Computed values

According to LDA, the (11-20) LaSrGe$_{4}$ surface [P6/mmm, hexagonal] (8.7 Å thick film) has a γ$_{surf}$ of 0.69 J m⁻². At the PBEsol level, the (010) NiPtSi$_{2}$ surface [Pmc2$_{1}$, orthorhombic] (11.7 Å thick film) (remark: doubtful: it includes the strain energy of another functional's geometry) shows a γ$_{surf}$ of 2.45 J m⁻². According to PBEsol, the (11-20) GeSi$_{2}$C$_{2}$Sn surface [P3m1, trigonal] (5.2 Å thick film) has a γ$_{surf}$ of 0.99 J m⁻². At the EAM (force field) level, the (11-20) Co$_{2}$Fe surface [P-6m2, hexagonal] (3.7 Å thick film) shows a γ$_{surf}$ of 2.14 J m⁻². At the r2SCAN level, the (010) As$_{2}$Sb$_{2}$S$_{3}$Te$_{3}$ surface [C2/m, monoclinic] (4.0 Å thick film) (remark: doubtful: it includes the strain energy of another functional's geometry) shows a γ$_{surf}$ of 0.04 J m⁻². According to PBEsol, the (11-20) O3-RhNaO$_{2}$ surface [R-3m, rhombohedral] (4.7 Å thick film) has a γ$_{surf}$ of 1.85 J m⁻². At the PBE+D3 level, the (11-20) AlGaSb$_{2}$ surface [R3m, rhombohedral] (8.7 Å thick film) (remark: doubtful: it includes the strain energy of another functional's geometry) shows a γ$_{surf}$ of 0.66 J m⁻². At the PBE level, the (100) surface of Nb4Ta2C3 [C2/m] (8.1 Å film) shows a γ$_{surf}$ of 3.47 J m⁻². At the r2SCAN level, the (001) CrB-type calcium monosilicide surface (3.9 Å thick film) (remark: doubtful: it includes the strain energy of another functional's geometry) shows a γ$_{surf}$ of 0.91 J m⁻². At the PBE level, the (11-20) surface of MgPbCSe [R3m] (5.9 Å film) (remark: doubtful: it includes the strain energy of another functional's geometry) shows a γ$_{surf}$ of -0.66 J m⁻². At the r2SCAN level, the (010) W$_{3}$GeSi$_{5}$ surface [Fmm2, orthorhombic] (6.9 Å thick film) (remark: doubtful: it includes the strain energy of another functional's geometry) shows a γ$_{surf}$ of 2.45 J m⁻². At the PBEsol level, the (110) surface of ScAg2Al [Fm-3m] (4.6 Å film) shows a γ$_{surf}$ of 1.31 J m⁻². At the PBE level, the (10-10) surface of Hf2CN [P-3m1] (11.0 Å film) (remark: doubtful: it includes the strain energy of another functional's geometry) shows a γ$_{surf}$ of 2.49 J m⁻². At the PBE+D3(BJ) level, the (001) surface of rock-salt RbCl [Fm-3m] (6.5 Å film) (remark: doubtful: it includes the strain energy of another functional's geometry) shows a γ$_{surf}$ of 0.19 J m⁻². According to PBEsol+D3, the (010) cadmium orthosilicate surface [Pbam, orthorhombic] (14.6 Å thick film) (remark: doubtful: it includes the strain energy of another functional's geometry) has a γ$_{surf}$ of 1.79 J m⁻². At the LDA level, the (110) TiHfGe$_{2}$Si$_{2}$ surface [F222, orthorhombic] (4.3 Å thick film) (remark: doubtful: it includes the strain energy of another functional's geometry) shows a γ$_{surf}$ of 2.05 J m⁻².